We ran r²SCAN on Ni4Al3Ge in R3, rhombohedral and found that its worst-axis ρ_0λ is 18.0 ×10⁻¹⁶ Ω m². When Ca2CrO3(PO4) in Cm, monoclinic is calculated with r²SCAN+U shifted to the HSE06 gap, the calculated blueshift of the absorption onset from the bandgap is 0.19 eV, the energy at which direct absorption first reaches 10 per micrometre is 4.33 eV, the direct optical absorption coefficient α at λ = 589 nm is 0.00 per μm and the ideal PCE at 0.5 μm absorber thickness (direct transitions only) is 4.6 %. We ran r²SCAN on SrIrAl5 in P4/mmm, tetragonal and found that its electronic density of states N(E_F) with SO coupling is 0.28 per eV per atom. We ran r²SCAN+U+rVV10 shifted to the HSE06 gap on Ag3VCl7 in Cm, monoclinic and found that its calculated blueshift of the absorption onset from the bandgap is 0.10 eV, its energy at which direct absorption first reaches 10 per micrometre is 1.57 eV, its direct optical absorption coefficient α at λ = 589 nm is 26 per μm and its ideal PCE at 0.5 μm absorber thickness (direct transitions only) is 30.5 %. When TiMnCo4 in F-43m, cubic is calculated with r²SCAN, the modulus of rigidity (G) is 53.9 GPa, the E is 147 GPa, the Poisson's ratio ν is 0.36, the ρ_calc is 7.65 g/cm³, the B is 174 GPa and the universal anisotropy index A^U is 1.4. When Hf4BN2 in Cmcm, orthorhombic is calculated with r²SCAN, the mean Bader effective charge Q_B of Hf is 1.52 e, the mean Bader effective charge Q_B of B is -2.11 e and the mean Bader effective charge Q_B of N is -1.99 e. When La2WMoC3 in Cm, monoclinic is calculated with r²SCAN, the formation enthalpy is -0.3 eV atom⁻¹. We ran r²SCAN on Ti2AlSn in I-4m2, tetragonal and found that its Sn 5p orbital occupancy per atom is 3.0 and its barycentre of the filled part of the Sn 5p band referenced to the Fermi energy is -3.53 eV. When Th3Au2Si4 in C2/m, monoclinic is calculated with r²SCAN, the mean imaginary part of the interband dielectric function from 800 to 2500 nm is 39. We ran r²SCAN+rVV10 on NaAgNpSe3 in Cmcm and found that its effective mass of electrons along the crystallographic a axis is 2.4 m_e, its effective electron mass in the c direction is 2.4 m_e and its b-axis electron effective mass is 7.0 m_e. When K6BiF12 in R-3, rhombohedral is calculated with HSE, the largest sphere-integrated F moment magnitude is 0.17 μB. When ZrTi6Bi6 in P6/mmm, hexagonal is calculated with r²SCAN, the abs(C_Q) for Ti is 28.0 MHz and the highest Ti NQR frequency is 5.51 MHz. When SrO2 in I4/mmm, tetragonal is calculated with r²SCAN, the slope of E_g versus pressure is -12.7 meV/GPa, the calculated band gap volume deformation potential is 1.08 eV, the calculated logarithmic volume derivative of the minimum direct bandgap is 1.08 eV and the B is 85.1 GPa. When K5ScO4 in Pmmn is calculated with r²SCAN, the V/N is 21 Å^3/atom. We ran r²SCAN+rVV10 on NaBa2AlP3 in C2/m, monoclinic and found that its energy separation between the two highest valence bands is 0.29 eV. When Ce3AuS6 in Cmc21, orthorhombic is calculated with r²SCAN, the V/N is 24 Å^3/atom. When LaGe3 in Cmcm, orthorhombic is calculated with r²SCAN, the mean Bader effective charge Q_B of La is 1.44 e and the mean Bader effective charge Q_B of Ge is -0.48 e. When PdPt3Cu2 in P-3m1 is calculated with r²SCAN, the Pd 4d orbital occupancy per atom is 9.2, the barycentre of the filled part of the Pd 4d band referenced to the Fermi energy is -2.58 eV, the Pt 5d orbital occupancy per atom is 9.0, the barycentre of the filled part of the Pt 5d band referenced to the Fermi energy is -3.34 eV, the Cu 3d orbital occupancy per atom is 9.8 and the barycentre of the filled part of the Cu 3d band referenced to the Fermi energy is -2.27 eV. When CaMnTi(PO4)3 in Cc, monoclinic is calculated with r²SCAN+U, the average volume of calcium atoms by Bader partitioning is 13.2 Å³, the average volume of manganese atoms by Bader partitioning is 7.6 Å³, the average volume of titanium atoms by Bader partitioning is 6.9 Å³, the average volume of phosphorus atoms by Bader partitioning is 2.8 Å³ and the average volume of oxygen atoms by Bader partitioning is 15.9 Å³. We ran r²SCAN on Hf3Mn2Si4 in C2/m, monoclinic and found that its formation enthalpy is -0.6 eV atom⁻¹. We ran r²SCAN+rVV10 on La8As4PSe3 in R-3m and found that its barycentre of the filled part of the As 4p band referenced to the Fermi energy is -2.49 eV, its P 3p orbital occupancy per atom is 3.8, its barycentre of the filled part of the P 3p band referenced to the Fermi energy is -2.54 eV, its Se 4p orbital occupancy per atom is 4.5 and its barycentre of the filled part of the Se 4p band referenced to the Fermi energy is -4.17 eV. When HfMn6Si6 in P6/mmm is calculated with r²SCAN, the EFG tensor eigenvalue V_zz for Hf is -2.32 ×10²¹ V/m², the EFG asymmetry (Hf) is 0.00, the abs(C_Q) for Hf is 189 MHz, the highest Hf NQR frequency is 40.5 MHz, the EFG tensor eigenvalue V_zz for Mn is -6.20 ×10²¹ V/m² and the EFG asymmetry (Mn) is 0.35. When La3Pd2Ga2 in Pbcm, orthorhombic is calculated with r²SCAN, the EFG tensor eigenvalue V_zz for Pd is 17.9 ×10²¹ V/m², the EFG asymmetry (Pd) is 0.12, the abs(C_Q) for Pd is 286 MHz and the highest Pd NQR frequency is 85.5 MHz. When Cu6ZnIn in P-6m2, hexagonal is calculated with r²SCAN, the abs(C_Q) for In is 21.6 MHz and the highest In NQR frequency is 3.61 MHz.